{"compound": "SrAuAs (strontium gold arsenide)", "space_group": "#194", "method": "DFT-PBEsol", "volume [Å³ per atom]": 24.1}
{"compound": "Au-Ag-Ga compound Au2Ag2Ga", "space_group": "#127", "method": "DFT (r2SCAN)", "volume [Å³ per atom]": 18.6}
{"compound": "Ba2MgSeO6", "space_group": "#225", "system": "-2.4% equibiaxial strain in (001)", "method": "DFT (LDA)", "volume [Å³ per atom]": 11.9}
{"compound": "alpha-KrF2", "space_group": "I4/mmm", "system": "at 4 GPa", "method": "rVV10", "volume [Å³ per atom]": 15.7}